Computed values

CaCu3Se3 (R-3), (11-23) surface
functional: r2SCAN
specific surface energy: 0.31 J/m²

CoZr2Si2 (C2/m, monoclinic), pair: Co Si
functional: PET-OMATPES scaled to r2SCAN, in a cluster expansion on structures that the potential relaxed and DFT didn't
remark: or higher
order–disorder transition temperature from an MLIP-based cluster expansion scaled to DFT: 4000 K
temperature at which the structure becomes fully disordered in a machine-learning potential's cluster expansion, rescaled to DFT: 4000 K